Computed values

HSE06+D3 gives As$_{2}$S$_{3}$ (space group P$\bar{1}$) (-1% (001) biaxial strain) a largest As–ligand distance in the first coordination shell of 2.262 Å.

DFT-LDA gives ZnNbVO6 (space group Cm) (-2% uniaxial strain along [100]) (remark: doubtful) a CBM effective mass of 2.83 m_e.

MACE-MPA-0 (machine-learned potential) gives GaCuMg$_{6}$ (space group Amm2) (+2.25% shear, axes [100] and [010]) an energy relative to the unstrained structure of 0.758 meV per atom and a shear stress τ of 0.534 GPa.

GGA-PBEsol gives Sn$_{5}$Au$_{6}$ (space group C2/m) a unit-cell parameter a of 29.90 Å, a unit-cell parameter b of 4.173 Å, a c lattice constant of 3.785 Å, a mass density of 12.49 g/cm³, an average nearest-neighbour interatomic distance of 2.806 Å and a β (conventional cell) of 90.06 degrees.

HSE06+D3 gives C$_{12}$H$_{12}$Te$_{4}$ (space group C2/m) (under an applied pressure of 4.5 GPa) a mass density of 3.575 g/cm³, an average nearest-neighbour interatomic distance of 1.268 Å and a mean radius of the first coordination shell around the tellurium site of 2.043 Å.

TM predicts that AgCo$_{3}$Ru (space group R3m) (under an applied pressure of 2 GPa) has a N(E) within ~0.2 eV of E$_{F}$ of 1.135 states/eV per atom, a DOS spin polarization near E$_{F}$ of -36.77 % and a largest local spin magnetic moment μ$_{spin}$ of 1.824 μ_B.

OFR2 gives AuAg6 (space group R-3m) (at 10 GPa) a N(E) within ~0.2 eV of E$_{F}$ of 0.266 states/eV per atom.

rev-vdW-DF2 gives Sn5Ge3O8 (space group P4mm) (P4mm order with 33% unlike pairs) a cell volume per atom of 16.6 Å³/atom.

B1WC gives IrCoV$_{2}$Si$_{2}$ (space group P$\bar{4}$m2) (ε_[110] = +2%, uniaxial) a calculated smallest valence-to-conduction band gap at the same k-point of 1.220 eV.

HSE gives SnTaSSe$_{3}$ (space group P3m1) (remark: doubtful: it includes the strain energy of another functional's geometry) a ΔH$_{f}$ of -0.60 eV atom⁻¹.

r2SCAN0 gives ZnAg$_{2}$SiO$_{4}$ (space group I$\bar{4}$) a calculated smallest valence-to-conduction band gap at the same k-point of 3.524 eV and a median photon energy of the optical transitions of 11.49 eV.

r²SCAN predicts that URuIn$_5$ (space group P4/mmm) (remark: not the ground state) has a net magnetization of 0.40 Bohr magnetons per atom.

GGA-PBEsol predicts that GaFe$_{5}$Ge$_{2}$ (space group I4/mmm) has a bulk modulus of 230 GPa.

PET-OMat-S (machine-learned potential) gives Sn$_{6}$CoLa (space group P4/mmm) (under an applied pressure of 0.5 GPa) a cell volume per atom of 26.6 Å³/atom.

r2SCAN+D3(BJ) gives C32H30O8S2 (space group P-1) (at 2 GPa) (remark: doubtful) a direction-averaged hole mass m$_{h}$ (harmonic mean) of 6.245 m_e.

vdW-DF2 gives Y$_{2}$ZnGeN$_{4}$ (space group I$\bar{4}$2m) a bulk modulus of 99 GPa.

GGA-PBEsol gives Bi$_{2}$Sc$_{2}$Cs$_{2}$S (space group I4/mmm) a N(E) within ~0.2 eV of E$_{F}$ of 0.302 states/eV per atom.

SevenNet-0 (machine-learned potential) gives GdAuOS (space group Cmme) a Voigt–Reuss–Hill shear modulus of 30.03 GPa, a modulus of elasticity (Hill average) of 80.46 GPa, a polycrystalline Poisson's ratio ν (Hill average) of 0.340, a longitudinal sound speed in the polycrystalline material of 3.671 km s⁻¹, a transverse acoustic velocity v$_{T}$ in polycrystalline form of 1.809 km s⁻¹ and an elastic-constant Debye temperature T$_{D}$ of 229.9 K.

HSE predicts that BePb$_{5}$S$_{3}$Se$_{3}$ (space group P3m1) has a calculated electronic band gap of 1.20 eV.

rev-vdW-DF2 predicts that Ru3PtAl4 (space group R-3m) has a calculated electronic band gap of 0.00 eV.

PET-OMat-S (machine-learned potential) gives Bi$_{2}$SnBa$_{2}$ (space group Cmc2$_{1}$) a frequency of the lowest Γ-point optical mode (negative values denote imaginary frequencies) of 26.22 1/cm.

r2SCAN+rVV10 predicts that MgS (space group R3m) has a CBM effective mass of 0.27 m_e.

MACE-MPA-0 (machine-learned potential) gives Ga$_{6}$InN$_{5}$As$_{2}$ (space group R3m) a ΔH$_{f}$ of -0.23 eV atom⁻¹.

PBEsol+D3(BJ) predicts that CsLiGeF6 (space group P312) has a cell volume per atom of 16.3 Å³/atom.